Q: What does PET-OMat-S (machine-learned potential) give for ZrTaPt (space group P4/nmm) (remark: without LO-TO splitting)?
A: The highest optical phonon frequency at Γ is 204 cm^-1.

Task: estimate the SCAN+rVV10 result for Sc3CoAl3Ge2 (space group P-62m) (+0.5% biaxial strain in the (10-10) plane).
Answer: average DOS within approximately ±0.2 eV of the Fermi level 0.285 states/eV per atom, total energy per atom referenced to zero strain 0.419 meV/atom and average in-plane normal stress (+ tensile, − compressive) 1.208 GPa

Task: estimate the r2SCAN result for As₂BrClSr₄ (space group P2/m, #10) (+1% biaxial strain parallel to (100)).
Answer: d_max from Cl to its first coordination shell 3.325 Å and (100) out-of-plane strain -0.859 %

Q: What does PBEsol give for tetragonal O₃W (space group P4/nmm, #129) (-3.6% biaxial strain parallel to (100)) (remark: doubtful: the cell's symmetry or starting geometry may have kept it from a lower structure)?
A: The highest Gamma-point phonon wavenumber of the calculated cell is 1060 cm^-1, the total energy per atom referenced to zero strain is 45.97 meV/atom and the average in-plane normal stress (+ tensile, − compressive) is -6.499 GPa.

Q: What does PBEsol give for K2Ba2BiSb (space group P-4m2) (1 + 1 superlattice) (remark: doubtful)?
A: The low-frequency dielectric constant is 10.

Task: estimate the r2SCAN+rVV10 result for Ga₂LaNi₄Y (space group P6̄m2, #187).
Answer: average DOS within approximately ±0.2 eV of the Fermi level 0.590 states/eV per atom

Q: What does GLLB-SC give for Cd₂HgMgTe₄ (space group I4̄2m, #121)?
A: The mh* (harmonic average over directions) is 0.238 m_0.

Q: What does r2SCAN give for AsLi₃SSe₃ (space group Cm, #8) (at the lattice parameters of Li₃SbSe₃S)?
A: The min. optical phonon freq. at Γ (imag. as negative) is 65.55 cm^-1.